Simulation summary

Within r2SCAN, titanium incorporated on the manganese sublattice (Ti(Mn)) in MnCoNi₂ (P4/mmm) (1 in 8) (remark: doubtful) is found to have a mean density of states in a window of roughly ±0.4 eV centred on E_F of 0.632 states/eV per atom, a spin polarization P close to the Fermi level of -44.60 %, a total spin moment m_s of the cell of 49.1 μ_B and a maximum local spin moment of 3.627 μ_B.
Within PBEsol, a neutral copper antisite on the nickel site (Cu(Ni)) (site 2 of 3) in Ni₅Cu₃ (R3̄m) (32-atom cell) is found to have a mean density of states in a window of roughly ±0.4 eV centred on E_F of 1.283 states/eV per atom, a spin polarization P close to the Fermi level of -34.17 %, a total spin moment m_s of the cell of 6.953 μ_B and a maximum local spin moment of 0.400 μ_B.
LaCe2Fe3Ge9 (Fmm2) was studied in PBEsol (remark: doubtful: the average over energy may be far from the value at the Fermi level itself, and can even change the other way), where its mean density of states in a window of roughly ±0.4 eV centred on E_F equals 1.434 states/eV per atom.
Sr2NiCu3Si2 (P3m1) was studied in HSE06, where its mean density of states in a window of roughly ±0.4 eV centred on E_F equals 0.315 states/eV per atom.